DFT results

Task: estimate the DFT (r2SCAN) result for MgCd2Zn2O5 (C222) (remark: doubtful).
Answer: hole conductivity effective mass (directional harmonic mean) 2.406 m_0

Task: estimate the r2SCAN+D3(BJ) result for C8H18N2Te4 (C2/m) ((100)-plane biaxial strain: +1.5%, cell clamped out of plane).
Answer: hole conductivity effective mass (directional harmonic mean) 1.121 m_0